Simulation summary

HSE06 predicts that interstitial H near the interface of SiO2 on 4H-SiC(1-100) (1.8 Å into the amorphous SiO2 from interface 2, bonded to 1 O at charge +1, bonded to 1 C at charge -1) (remark: one site in one model; the H stays a proton, with its electrons on the stack's own atoms; not converged with the cell's size; its depth differs with its charge; this method missed its lab check; includes rebonding) has a vertical charge transition level (charge 0 to -1) above the valence-band maximum of 4H-SiC of 2.53 eV, a relaxation energy after the vertical transition from charge 0 to -1 of 1.57 eV and a mass-weighted structural difference between the equilibrium geometries in charge states 0 and -1 of 6.0 amu^½ Å.
HSE06 predicts that the carbon interstitial (C_i) in the vicinity of the Al2O3–4H-SiC(0001) interface (interface 2 of Al2O3 on C-face 4H-SiC (000-1), 5.4 Å into the 4H-SiC, coordinated by 1 C and 2 Si in charge state +2 and by 4 Si in charge state -2) (remark: one site in one model; the defect moves or rebonds away from this site; its depth differs with its charge; this method missed its lab check; includes rebonding) has a vertical charge transition level (charge -1 to -2) above the valence-band maximum of 4H-SiC of 3.36 eV, a relaxation energy after the vertical transition from charge -1 to -2 of 0.71 eV, a vertical charge transition level (charge -2 to -1) above the valence-band maximum of 4H-SiC of 2.07 eV, a relaxation energy after the vertical transition from charge -2 to -1 of 0.58 eV and a mass-weighted structural difference between the equilibrium geometries in charge states -1 and -2 of 7.1 amu^½ Å.